Calculated properties

- triclinic TeSe [#1], at 300 kelvin: r2SCAN+rVV10 median free path (heat carriers) 22 nm, median speed (heat carriers) 1.7 km/s, median lifetime (heat carriers) 11 ps
- trigonal ordered Cd₀.₅Zn₀.₅Te [#156], holes: r2SCAN + spin-orbit coupling Seebeck coefficient at 600 K (doping 1e+18 per cm³) 510 μV/K, Seebeck coefficient at 600 K (doping 1e+19 per cm³) 319 μV/K, Seebeck coefficient at 600 K (doping 1e+20 per cm³) 165 μV/K, Seebeck coefficient at 600 K (doping 1e+21 per cm³) 57 μV/K